Simulation summary

* WRu2Zn intermetallic (No. 123): optB88-vdW (remark: doubtful: it includes the strain energy of another functional's geometry) enthalpy of formation -0.1 eV atom⁻¹
* ZnAl intermetallic (No. 129), (100)-oriented surface, 9.8 Å thick: r²SCAN surface energy per unit area 0.9 J/m2
* B2Fe5Si (No. 140), Ag_{Si}, 1-in-4 replacement: r²SCAN substitution energy E_sub 3.4 eV
* AsCdPSn (No. 1): r²SCAN theoretical largest gap near EF 0.345 eV, theoretical energy of the lowest unoccupied state relative to the highest occupied state 0.345 eV
* CrMoCN (P-3m1), neutral Mo vacancy (next to 6 C), 32-atom cell: GGA-PBEsol density of states N(E) averaged over approximately EF ± 0.4 eV 0.324 states/eV per atom
* La3Rh7Au2 (C2/m), neutral La-on-Rh antisite (6-fold site), 36-atom cell, from the pure elements: r²SCAN ΔEf 1.4 eV
* sodium beryllium phosphide NaBeP (No. 194), neutral Na_{Be}, 54 atoms per supercell, pure elements as reference: LDA (remark: doubtful: it includes the strain energy of another functional's geometry) ΔEf 2.2 eV
* As2SSc4Se (No. 10), Cl_{S}, 1-in-4 replacement: r²SCAN density of states N(E) averaged over approximately EF ± 0.4 eV 0.429 states/eV per atom
* MgScZr2 intermetallic (No. 99), (110)-oriented surface, 6.7 Å thick: GGA-PBEsol density of states N(E) averaged over approximately EF ± 0.2 eV 1.479 states/eV per atom
* barium copper phosphide BaCu2P2 (No. 139), (101)-oriented surface, 11.3 Å thick: HSE work function 4.6 eV
* Mg2STe (I-42d), (110) surface, 4.3 Å film: TPSS (remark: doubtful: it includes the strain energy of another functional's geometry) surface energy per unit area 0.3 J/m2
* α-N2SZr2, (11-20)-oriented surface, 5.4 Å thick: TPSS (remark: doubtful: it includes the strain energy of another functional's geometry) surface energy per unit area 1.7 J/m2